BaAu2Cd5 [Immm], (121) slab by r²SCAN → work function 3.47 eV
Fe2Co [I4/mmm], (116) slab by r²SCAN → surface energy 2.88 J/m2
Ni5Pt2 [P4/mmm] by r²SCAN → formation energy -0.09 eV/atom
BaLa2Se4 [I-42d] by G0W0 from r²SCAN (with r²SCAN's spin-orbit coupling added) → computed least direct gap by G0W0 with spin-orbit coupling 3.01 eV, computed excess of the least direct gap over the band gap by G0W0 with spin-orbit coupling 0.00 eV